Calculated properties

Compound & Symmetry & Functional & Result \\
\hline
lithium zinc orthogermanate & No. 31 & r2SCAN+rVV10 & magnetic moment 0.0 μB/atom \\
Ni3Sb & No. 194 & GGA-PBEsol & phonon-limited resistivity at 300 K along the best direction 10.36 μΩ cm; ratio of the highest to the lowest resistivity by direction 2.48; phonon-limited resistivity at 77 K by Ziman's formula 2.69 μΩ cm; rise of the phonon-limited resistivity with temperature at 300 K 0.36 % per K; Drude lifetime of the electrons at 300 K 14.9 fs; plasma energy in PBEsol 4.37 eV \\
Pb2IBr2Cl & Pmc21 & r²SCAN & electronic permittivity by r2SCAN 5.91 \\
dibromotrisulfane & No. 13 & r2SCAN+rVV10 & formation energy 0.0 eV/atom \\
KCa2YO4 & No. 42 & r²SCAN & magnetic moment 0.0 μB/atom \\
Pb2CdO2I2 & No. 12 & r2SCAN+rVV10 & static dielectric constant 16 \\
Pd7Ga3 & C2/m & r²SCAN & density 10.82 g/cm³; energy above competing phases 1 meV/atom; cohesive energy 4.31 eV/atom; states at Fermi level 0.28 per eV per atom \\
Tc2FeP4 & No. 8 & r²SCAN & volume 14 Å³/atom \\